First-principles data

r2SCAN gives the (11-20) surface of LiBa2AgP2 (P-6m2) (4.4 Å film) a surface energy of 0.6 J/m². PBEsol gives a (110)-oriented surface of orthorhombic Pt3Si4Zr2 (Cmce, no. 64) (7.6-Å-thick slab) a work function of 4.6 eV. r2SCAN+D3(BJ) gives a (10-11)-oriented surface of trigonal Cu2P2Sn (P-3m1, no. 164) (8.8-Å-thick slab) a surface energy of 0.8 J/m². PBEsol gives a neutral Ni-on-Sn antisite (site 2 of 3) in Ni2InSn (Pmm2) (24-atom cell) a density of states within about 0.4 eV of the Fermi level of 0.699 states/eV per atom, a spin polarisation near the Fermi level of -18.43 %, a net spin moment of the cell of 1.296 μB and a largest spin moment on one atom of 0.756 μB. MS1 gives a Cl-on-C substitution in rhombohedral CInNi3 (R-3m, no. 166) (1 out of 7) (remark: doubtful: it includes the strain energy of another functional's geometry) a substitution energy of 1.7 eV. LDA gives neutral Ta on the Nb site in tetragonal NbTa5Ti2 (I4/mmm, no. 139) (32-atom supercell) a density of states within about 0.4 eV of the Fermi level of 1.524 states/eV per atom. HSE06 predicts that a (100)-oriented surface of tetragonal C2HfTa (P4/nmm, no. 129) (6.4-Å-thick slab) has a density of states within about 0.2 eV of the Fermi level of 0.338 states/eV per atom. RS-DDH predicts that cubic AlCl6Cs2Li (Fm-3m, no. 225) has a calculated widest gap near the Fermi level of 6.662 eV and a calculated gap between filled and empty levels of 6.662 eV.